DFT results

crystal & symmetry & system & functional & surface energy [J/m2] & measured \\
\hline
rock-salt NbC & Fm-3m & (001) surface, 6.7 Å film & PBE & 1.43 & NbC (Fm-3m): mean surface energy 2.35 J/m² \\
(100) NbP surface & #109 & 5.0-Å-thick slab & PET-OMat-S+D3(BJ) (machine-learned potential) & 3.27 & - \\